Calculated properties

PBEsol gives YVB4 (yttrium vanadium boride) (P6/mmm) a lowest optical phonon at the zone centre (negative if imaginary) of 220.0 cm⁻¹, a resistivity from phonons at 300 K (in the basal plane) of 8.455 μΩ cm, a resistivity from phonons at 300 K (along c) of 20.08 μΩ cm, an electron-phonon coupling constant λ of 0.203 and an electrons' mean free path at 300 K of 18.03 nm. rVV10 predicts that β-As2Te3 (R-3m) (under biaxial strain of +1.6% in the (0001) plane, other dimensions fixed) has a lowest optical phonon at the zone centre (negative if imaginary) of -60.31 cm⁻¹. PBEsol predicts that MgAgCu2 intermetallic (I4/mmm) has a lowest optical phonon at the zone centre (negative if imaginary) of 133.7 cm⁻¹. PBEsol predicts that ordered NbGe0.25Sn0.75 (P-43m) has a lowest optical phonon at the zone centre (negative if imaginary) of -70.60 cm⁻¹.